DFT results

According to rVV10, a two-dimensional (2D) nanosheet of trigonal SnB₂O₃F₂ [P31m] (1 monolayer) has a formation energy from the elements of -2.30 eV atom⁻¹.
According to GGA-PBEsol, cubic intermetallic HfRhPdSn [F4̄3m] has a formation energy from the elements of -0.74 eV atom⁻¹.
At the r²SCAN level, monoclinic Y₅TeSe₅ [C2/m] shows a formation energy from the elements of -2.02 eV atom⁻¹.
At the GGA-PBEsol level, tetragonal cadmium zinc sulfide CdZnS₂ [P4̄m2] shows a formation energy from the elements of -0.72 eV atom⁻¹.
According to BEEF-vdW, rhombohedral TaAg₃SSe₃ [R3m] has a formation energy from the elements of -0.43 eV atom⁻¹.
At the SevenNet-l3i5 (machine-learned potential) level, rhombohedral intermetallic Ru₃PtGa₄ [R3̄m] shows a formation energy from the elements of -0.39 eV atom⁻¹.
According to r²SCAN+rVV10, tetragonal barium manganese oxide Ba₂MnO₄ [I4/mmm] (remark: not the ground state) has a formation energy from the elements of -2.74 eV atom⁻¹.
According to WC, hexagonal magnesium aluminum boride MgAl₂B₆ [P6/mmm] (remark: doubtful: it includes the strain energy of another functional's geometry) has a formation energy from the elements of -0.13 eV atom⁻¹.